According to PET-OMAD-S (machine-learned potential), Na$_{2}$HfMoO$_{6}$ (sodium hafnium molybdenum oxide) in R3 has a polycrystalline shear modulus in the Voigt-Reuss-Hill approximation of 61.71 GPa, a Hill-averaged Young's modulus of 158.7 GPa, a single-crystal elastic constant C11 of 225.5 GPa, a single-crystal elastic constant C12 of 75.14 GPa, a single-crystal elastic constant C13 of 79.65 GPa and a single-crystal elastic constant C33 of 195.4 GPa. According to r2SCAN+rVV10, GaB$_{2}$Sb$_{2}$P in Amm2 has a density of states N(E) averaged over approximately E$_{F}$ ± 0.4 eV of 0.276 states/eV per atom. According to PBEsol, an ultrathin sheet of Ge$_{2}$SbScSe$_{5}$ (+1% in-plane biaxial strain) (remark: doubtful) has an ionisation energy of 4.99 eV. At the PBEsol level, TiHfCN in Pm (+0.8% [001] uniaxial strain) shows a density of states N(E) averaged over approximately E$_{F}$ ± 0.4 eV of 0.295 states/eV per atom, a strain energy of 0.953 meV/atom and a stress along the uniaxial loading direction (positive for tension) of 3.818 GPa. According to PET-OMat-S (machine-learned potential), intermetallic LaLi$_{2}$In in Fm$\bar{3}$m (1 GPa) has a volume per atom of 22.0 Å3/atom. According to PBE, CeNiSi$_{2}$ (cerium nickel silicide) in Cmcm (under biaxial strain of -3% in the (001) plane) has a density of states N(E) averaged over approximately E$_{F}$ ± 0.2 eV of 1.036 states/eV per atom, a strain energy of 25.11 meV/atom and an average in-plane normal stress (+ tensile, − compressive) of -8.368 GPa. At the MACE-MPA-0+D3(BJ) (machine-learned potential) level, Mg$_{3}$Zn$_{5}$O$_{8}$ (magnesium zinc oxide) in P3m1 (under biaxial strain of -1% in the (11$\bar{2}$0) plane) shows a strain energy of 1.273 meV/atom and an average in-plane normal stress (+ tensile, − compressive) of -1.666 GPa. According to PBEsol, an ultrathin sheet of molybdenum ditelluride (MoTe$_{2}$) (uniaxial strain ε$_{yy}$ = +1.5%, y in-plane and ⊥ shortest lattice vector) has a WF of 4.55 eV. At the PBE level, intermetallic TiCo$_{2}$Al$_{2}$ in I4/mmm (under biaxial strain of +2% in the (001) plane) shows an ε$_{zz}$ (z normal to the (001) plane) of -3.022 %. At the PBE level, Pb$_{2}$TiSnO$_{6}$ (lead titanium tin oxide) in I4mm (3 GPa) (remark: doubtful: the cell's symmetry or starting geometry may have kept it from a lower structure) shows a calculated bandgap energy of 2.28 eV. According to PBE, Ba$_{2}$ZrTiO$_{6}$ (barium zirconium titanium oxide) in Fm$\bar{3}$m (5 GPa) (remark: doubtful) has a static dielectric constant κ of 95.8. At the LDA level, HfZrS$_{4}$ (hafnium zirconium sulfide) in P$\bar{3}$m1 shows a volume per atom of 20.9 Å3/atom. At the PBEsol level, cubic cesium tin bromide (under biaxial strain of +2.4% in the (001) plane) shows a directionally averaged hole effective mass (harmonic mean) of 0.049 mₑ and an average in-plane normal stress (+ tensile, − compressive) of 1.195 GPa. According to PET-OMat-S+D3(BJ) (machine-learned potential), In$_{3}$GaAlSb$_{5}$ (indium gallium aluminum antimonide) in Cm (under biaxial strain of -1.5% in the (100) plane) has a volume per atom of 31.9 Å3/atom. At the rev-vdW-DF2 level, an ultrathin sheet of HfVS$_{3}$Se (fixed HfSnS$_{3}$Se cell) shows a density of states N(E) averaged over approximately E$_{F}$ ± 0.2 eV of 0.459 states/eV per atom, a spin polarisation in the vicinity of the Fermi level of 99.94 % and a maximum local spin moment of 1.114 μB. According to LAK, BiSb$_{3}$S$_{6}$ in R3m has an electron band mass of 0.25 mₑ. According to PBE, a sheet of MoSSe (+0.75% uniaxial strain in its plane, at right angles to a shortest lattice vector) has an electron band mass of 0.50 mₑ. In the lab, GaN (phase not stated) shows a hole mass of 0.6 m_e (4 K). According to GLLB-SC, gallium nitride (GaN) in P6$_{3}$/mmc (remark: doubtful) has a directionally averaged hole effective mass (harmonic mean) of 2.108 mₑ. According to PBEsol, GaSc$_{5}$N$_{6}$ (gallium scandium nitride) in Amm2 has an electron band mass of 0.47 mₑ. According to LDA, a sheet of Bi3ScSe3Te3 (remark: doubtful) has an ionisation energy of 6.09 eV. At the LDA level, ZrTi7Si8 in Pmmm shows a density of states N(E) averaged over approximately E$_{F}$ ± 0.4 eV of 0.609 states/eV per atom. According to PET-MAD-S 1.6 (machine-learned potential), Na$_{2}$NiO$_{2}$ (sodium nickel oxide) in Immm (+3% [100] uniaxial strain) has a strain energy of 7.942 meV/atom and a stress along the uniaxial loading direction (positive for tension) of 6.979 GPa. At the HSE06@PBE level, Cd$_{2}$HgZnTe$_{4}$ (cadmium mercury zinc telluride) in P3m1 (P3m1 configuration, 20% heteroatomic pairs) shows a calculated bandgap energy of 0.92 eV. At the PET-MAD-S 1.6 (machine-learned potential) level, BaHg$_{2}$Si$_{2}$Se$_{7}$ in Pc ((001) biaxial strain, ε$_{∥}$ = +3%, ε$_{⊥}$ = 0) shows a strain energy of 6.322 meV/atom and an average in-plane normal stress (+ tensile, − compressive) of 1.011 GPa.